DFT results

[PBEsol] MnSnPAs in I212121 (remark: not the ground state): DOS within ~0.2 eV of EF = 0.494 states/eV per atom, spin polarization near the Fermi level = -40.59 %, highest spin magnetic moment among all atomic sites = 2.882 μB
[PBEsol] Ir3AgCu2 in P3m1, on the lattice of Co3AgCu2: DOS within ~0.2 eV of EF = 0.677 states/eV per atom
[PBEsol] Ba3Zn2Pb2Ge2 in Cm, on the lattice of Ba3Zn2Sn2Pb2: DOS within ~0.2 eV of EF = 0.229 states/eV per atom
[r²SCAN] CoIr3Ga4 in Im-3m: DOS within ~0.2 eV of EF = 0.271 states/eV per atom, spin polarization near the Fermi level = 34.05 %, highest spin magnetic moment among all atomic sites = 1.231 μB
[BLYP] LaOs2Cd2C in P4/mmm: DOS within ~0.2 eV of EF = 0.650 states/eV per atom
[HSE06] Ba3BiO in Pm-3m, +1% biaxial strain in the (111) plane: DOS within ~0.2 eV of EF = 0.492 states/eV per atom
[HSE06] Pt5PbP in P4/mmm, -2.4% biaxial strain in the (110) plane: DOS within ~0.2 eV of EF = 0.309 states/eV per atom, elastic strain energy = 23.86 meV/atom, avg. in-plane stress (+ = tension) = -10.04 GPa
[HISS] PtCo4Ni3 in Pmm2, -1% biaxial strain in the (010) plane (remark: doubtful: the cells may be in different spin or electronic states, so their differences needn't come from the stated change): DOS within ~0.2 eV of EF = 0.287 states/eV per atom, spin polarization near the Fermi level = -28.83 %, highest spin magnetic moment among all atomic sites = 2.303 μB